DFT results

An In atom (bonded to 5 O; 2.64 Å from the defect) at interstitial H (charge +1; as a hydroxyl; nearest metals In at 2.6 Å, In at 2.6 Å, In at 2.6 Å, In at 2.8 Å and Zn at 2.8 Å) in amorphous In-Zn oxide (In:Zn = 5:1) was studied in r²SCAN (remark: such values missed their lab check, which had only other elements; a learned potential made the glass; includes a lasting rearrangement of the glass), where its C_Q(¹¹⁵In) equals -177 MHz and its η (EFG) equals 0.70. Within rev-vdW-DF2, HCOOH adsorbed on Ru(0001) already carrying 2.9 CH2CHCH2 adsorbates per square nanometre (surface cell area 1.02 nm²) (remark: this method missed its lab check on clean surfaces) is found to have an energy of adsorption (negative = exothermic) of -0.79 eV and an E_ads − E_ads(clean surface), positive if weaker of 0.05 eV.